Computed values

compound; space group; theory; result
Gd2BiI2; P-3m1, no. 164; r2SCAN+rVV10; modulus of the Gd atomic spin moment with SO coupling 7.10 μ_B
Na4PuO5; I4/m; r2SCAN+U; modulus of the Pu atomic spin moment with SO coupling 1.82 μ_B